Q: What does rev-vdW-DF2 give for Mo(CH3C(O)CC(CH3)O)(acac)(ads) → Mo(acac)(ads) + CH3C(O)CC(CH3)O(ads) on Mo(110) (acac: acetylacetonate) (remark: this method puts whole depositions too far uphill)?
A: The reaction energy (each species adsorbed separately) is 0.39 eV.

Task: estimate the optB88-vdW//rev-vdW-DF2 result for the reaction H2* → 2 H* on Ru(0001) precovered with 1.3 dmbd per nm² (1.59 nm² cell, dmbd: 2,3-dimethylbutadiene) (remark: not checked against measurements).
Answer: reaction energy (each species adsorbed separately) -0.53 eV